Calculated properties

Within transition-state theory on RPBE with r2SCAN+rVV10's prefactor, a single In adatom on Pt(111) (remark: the same calculation in r2SCAN+rVV10 missed its lab check on barriers; only a scale, as the barrier is under 3 kT) is found to have an adatom hop rate per path along the easy diffusion direction at 25 °C of 8.6e+10 s⁻¹, an adatom hop rate per path along the easy diffusion direction at 100 °C of 1.5e+11 s⁻¹, an adatom hop rate per path along the easy diffusion direction at 250 °C of 2.9e+11 s⁻¹ and an adatom hop rate per path along the easy diffusion direction at 400 °C of 4.1e+11 s⁻¹.

gaseous GaMe2Et (name: ethyldimethylgallium) was studied in binary-encounter-Bethe (BEB) theory on G0W0 levels//ωB97X-D3(BJ) (remark: not checked against measurements), where its electron-impact TICS at 10 eV equals 0.119 Å², its electron-impact TICS at 12 eV equals 0.667 Å², its electron-impact TICS at 15 eV equals 2.28 Å², its electron-impact TICS at 20 eV equals 6.09 Å², its electron-impact TICS at 30 eV equals 11.3 Å² and its electron-impact TICS at 50 eV equals 15.3 Å².